## nitrogen dangling bond with three Ga neighbours plus an added F atom, near the interface of Si$_{3}$N$_{4}$ grown on the polar faces of GaN, 1.1 Å into the GaN from interface 2, the N face, (000-1), of GaN against Si3N4
DFT-r2SCAN results
remark: one site in one model; the site was built around H, so may be tight; a lower structure may be missing; not checked against measurements
binding energy (positive if bound) relative to interstitial F 4.9 Å into the GaN (Fermi level at the VBM of GaN): 2.06 eV